Computed values

Q: What does MS-PBEl give for V6AlSn (space group P-3) (remark: doubtful: it includes the strain energy of another functional's geometry)?
A: The energy relative to the Pm-3 order is -25.80 meV/atom.

Task: estimate the HSE06 result for V6NiP (space group P-3) (remark: doubtful: it includes the strain energy of another functional's geometry).
Answer: energy relative to the Pm-3 order -7.477 meV/atom

Q: What does optB86b-vdW give for Ti6PdSn (space group P3) (remark: doubtful: it includes the strain energy of another functional's geometry)?
A: The energy relative to the Pm-3 order is -22.96 meV/atom.

Q: What does HSE06 give for ordered Cr3Sn0.5Si0.5 (space group P-3) (remark: doubtful: it includes the strain energy of another functional's geometry)?
A: The energy relative to the Pm-3 order is -19.20 meV/atom.

Q: What does r2SCAN+SOC give for RbRaF6 (space group P-3)?
A: The energy relative to the Pm-3 order is -118.5 meV/atom.